With HSE06, we obtain for the (100) surface of MgSc2Au2 in P4/mbm (11.5 Å film) (remark: doubtful: the cells may differ in a second way, such as a distortion that only some of them made, so their differences needn't come from the stated change) a N(E) within ~0.2 eV of E<sub>F</sub> of 0.535 states/eV per atom.

With r²SCAN+D3(BJ), we obtain for Pt<sub>3</sub>Al<sub>3</sub>Ti<sub>2</sub> in Pmmn, No. 59 an atomic volume of 15.0 A^3/atom.

Calculations on Zn<sub>2</sub>BaSi<sub>2</sub>O<sub>7</sub> in Cmcm, No. 63 with PBEsol yield a formation energy from the elements of -2.51 eV/atom.

Calculations on a neutral vacancy on the Sc sublattice in MoSc<sub>2</sub>O<sub>6</sub> in P4<sub>2</sub>/mnm, No. 136 (periodic cell with 36 atoms) with SOGGA yield a net μ<sub>spin</sub> per cell of 1 Bohr magnetons and a maximum local spin moment of 0.770 Bohr magnetons.

With PBEsol+D3(BJ), we obtain for a Rb<sub>2</sub>AsOF<sub>5</sub>(100) slab in I4mm, No. 107 (5.9 Å thick film) (remark: doubtful: it includes the strain energy of another functional's geometry) a surface energy γ of 0.30 J m⁻².

Calculations on a Ce<sub>2</sub>LiO<sub>3</sub>H(100) slab in Immm, No. 71 (5.2 Å thick film) with BEEF-vdW yield a calculated energy band gap of 0.00 eV.

With r²SCAN, we obtain for a Li dopant on an In site in cadmium indate (CdIn<sub>2</sub>O<sub>4</sub>) in I4<sub>1</sub>/amd, No. 141 (1-in-8 replacement) an a of 6.473 Å, a unit cell dimension c of 9.144 Å, an average of the 6 shortest interatomic distances from the doping site of 2.190 Å and a change in average atomic volume of -1.645 %.

Calculations on a neutral vacancy on the Cu sublattice in Zn<sub>3</sub>Cu<sub>2</sub>Ag in P4/mmm, No. 123 (24-atom cell, μ<sub>i</sub> = μ<sub>i</sub>(pure element)) with r²SCAN yield an E<sub>form</sub> of 0.66 eV.